Calculated properties

the gas-phase ion-pair formation e⁻ + Si(NH2)3 → Si(NH2)2⁺ + NH2⁻ + e⁻ by PBE0-D3(BJ)//ωB97X-D3(BJ) (remark: not checked against measurements) => thermochemical threshold energy at 0 K 10.02 eV
amorphous InGaZnO4 of low density (5.53 g/cm³), Zn atom (neighbours O at 1.86, 1.90, 2.17 and 2.21 Å; nearest metal Zn at 2.75 Å; 2.64 Å from the defect) at an O vacancy holding one H (charge 0; as H on metal; the missing O was bonded to 1 In, 2 Ga and 1 Zn; nearest metals Ga at 1.8 Å, In at 2.5 Å, Ga at 2.6 Å, Zn at 2.6 Å and Zn at 3.3 Å) by HSE06 on r2SCAN geometries (remark: not checked against measurements; a learned potential made the glass; it may ionize in a larger cell; the isotropic part lacks core polarization; this form is never the stable one in HSE06) => isotropic ⁶⁷Zn hyperfine coupling 13.0 MHz, principal ⁶⁷Zn hyperfine value (smallest in size) 4.1 MHz, principal ⁶⁷Zn hyperfine value (middle in size) 11.8 MHz, principal ⁶⁷Zn hyperfine value (largest in size) 23.1 MHz
rock-salt NbC (space group Fm-3m) by rev-vdW-DF2 (remark: not checked against measurements) => harmonic enthalpy of formation at 298 K -0.649 eV/atom
the fifth transition state in the aqueous cleavage of the Si-N bond of Si(NHSiH3)2(OH)-NHSiH3 (a cluster model of silicon nitride) by water (helped by H3PO4), 3 further explicit waters, etchant at 1 mol/L, associative path; at this point: Si-O breaks by ωB97M-V/SMD//B3LYP-D4 (remark: the vibrations don't confirm a saddle) => Si-N Wiberg bond order (bond to the leaving group) 0.46, intrinsic atomic orbital charge on the central Si 1.76 e, intrinsic atomic orbital charge on the leaving N -0.92 e
amorphous Si3N4 with 4.3 NH2 and 4.3 NH per nm², reaction N-H* + Hf(NMe2)4 → N-Hf(NMe2)3* + HNMe2 (Hf(NMe2)4 = tetrakis(dimethylamido)hafnium) at a full inhibitor layer of 1,2,4-triazole (bound by triazole + NH2* → C2H2N3* + NH3; 3.4 per nm²), less one molecule per cell,, 1.16 nm² cell by HSE06-D3(BJ)//r2SCAN+rVV10 (remark: not checked against measurements; its edge-sharing tetrahedra may be unusually reactive; one patch of a glass that a learned potential made; the slab has a lower form) => transition-state energy (relative to the separated reactants) -0.09 eV, activation barrier (from the adsorbed state) 1.08 eV, shift of the transition-state energy by the inhibitor (inhibited less uninhibited surface, each at its best site) 0.84 eV, reaction energy (from the separated reactants to the adsorbed products) -0.28 eV, reaction energy (from the separated reactants to the separated products) -0.49 eV
amorphous HfO2 on amorphous Al2O3, Al atom (bonded to 4 O at 1.81 to 2.04 Å; 1.5 Å from the defect's centre; 1.0 Å into the amorphous Al2O3 from the interface) at an O vacancy (charge 0; 1.0 Å into the amorphous Al2O3 from the interface) in a stack by PBEsol ΔSCF on HSE06 geometries (remark: atoms' shifts narrowly missed their lab check; one small model of the interface; the frozen core made Al's shifts 12% off in test molecules) => core-level Al 2p binding-energy shift (relative to the same atom without the defect) -0.73 eV, initial-state part of the Al 2p shift (relative to the same atom without the defect) -0.22 eV, final-state (screening) part of the Al 2p shift (relative to the same atom without the defect) -0.51 eV
amorphous SiO2 with 4.1 OH per nm², reaction O-[C4H12NSi]* + HfCp2Me2 → O-Hf(C5H5)2Me* + [C4H12NSi]Me (HfCp2Me2 = bis(cyclopentadienyl)dimethylhafnium) at a full inhibitor layer of bis(dimethylamino)dimethylsilane (bound by SiMe2(NMe2)2 + H* → SiC4H12N* + C2H7N; 2.1 per nm²), less one molecule per cell,, 1.45 nm² cell, gas at 10 Pa by transition-state theory on optB88-vdW//r2SCAN+rVV10 (remark: not checked against measurements; a higher saddle may lie on the way; from a constrained structure, not a true saddle; one patch of a glass that a learned potential made; the reference layer relaxed to a lower form; the slab has a lower form; with estimated vibrations) => log10 of the rate constant of the reaction from the adsorbed state in s⁻¹ (250 °C) -17.1
Ta (space group Im-3m), randomly placed interstitial C atoms, 6.0 per 100 lattice sites, atoms at rest, averaged over directions by PBEsol + Kubo-Greenwood (remark: not checked against measurements) => residual resistivity 29.6 μΩ cm, residual resistivity per defect concentration 4.9 μΩ cm per % of sites
amorphous In-Ga-Zn oxide (In:Ga:Zn = 1:1:4), Zn atom (bonded to 4 O; 3.88 Å from the defect) at an O vacancy (charge +2; the missing O was bonded to 2 In and 2 Zn; nearest metals Zn at 2.4 Å, In at 2.4 Å, In at 2.4 Å, Zn at 2.9 Å and Zn at 3.4 Å) by r²SCAN (remark: such values missed their lab check; a learned potential made the glass; the sign means little, as η is near 1) => quadrupole coupling C_Q of ⁶⁷Zn -16.9 MHz, field-gradient asymmetry η 0.98
the reaction CH3C(CH2)NCCHN* → CH3C(CH)NCCHN* + H* on Al/Co-terminated CoAl(110) by rev-vdW-DF2 (remark: not checked against measurements) => reaction energy (each species adsorbed separately) -0.33 eV
HZO (space group Pc, no. 7), C_O–Hᵢ complex, an ordered alloy, in its lowest form at each charge by HSE (remark: its two charges lie on unlike sites or axes; not checked against measurements) => transition level above the valence band top at a hydrostatic volume change of -1.5% (+1/-1) 2.951 eV, transition level above the valence band top at a hydrostatic volume change of +1.5% (+1/-1) 2.937 eV, transition level above the valence band top at -2% biaxial strain in the (001) plane (+1/-1) 2.951 eV, transition level above the valence band top at +2% biaxial strain in the (001) plane (+1/-1) 2.947 eV, transition level above the valence band top at -1% strain under uniaxial stress along [100] (+1/-1) 2.954 eV, transition level above the valence band top at +1% strain under uniaxial stress along [100] (+1/-1) 2.928 eV
CNH adsorbed on the W (110) facet by rev-vdW-DF2 (remark: this method missed its lab check) => formation energy (against CH4(g), NH3(g) and H2(g)) 0.37 eV
the gas-phase reaction AsEt3 + HF → AsEt2F + C2H6 by PBE0-D3(BJ) => reaction enthalpy at 298 K -46.7 kJ/mol, reaction entropy at 298 K and 1 bar 17 J/(mol K)
2H-aluminum nitride, Li_Al–V_N complex, in its lowest form at each charge by r²SCAN (remark: not checked against measurements) => lowest principal value of the elastic dipole (positive if it expands the crystal) (charge 0) 3.8 eV, middle principal value of the elastic dipole (positive if it expands the crystal) (charge 0) 6.0 eV, highest principal value of the elastic dipole (positive if it expands the crystal) (charge 0) 6.5 eV
CH₃CH₂C(O)CHCHCHCH + O → CH₃CH₂C(O)CHCHCCH + OH reaction with all species adsorbed on Mo(110) by RPBE//rev-vdW-DF2 (remark: not checked against measurements) => reaction energy (each species adsorbed separately) 0.44 eV
amorphous In-Ga-Zn-O (In:Ga:Zn = 2:1:1), Ga atom (with a share of the trapped electrons; neighbours O at 1.89, 1.93, 2.01 and 2.31 Å; nearest metal Zn at 2.73 Å; 1.78 Å from the defect) at an O vacancy (charge 0; the missing O was bonded to 1 In, 1 Ga and 2 Zn; nearest metals In at 1.5 Å, Ga at 1.8 Å, Zn at 1.8 Å, Zn at 2.8 Å and Ga at 3.7 Å) by HSE06 ΔSCF on r2SCAN geometries (remark: not checked against measurements; a learned potential made the glass) => core-level Ga 2p binding-energy shift (relative to its element's mean in the defect-free film) -0.07 eV